At the r²SCAN level, H4FeO2Br2 (C2/m) shows a calculated bandgap energy of 0.72 eV.
At the vdW-DF-C09 level, MoPt3Cu2 (P4/mmm) (-0.5% isotropic strain within the (001) plane) shows a calculated bandgap energy of 0.00 eV.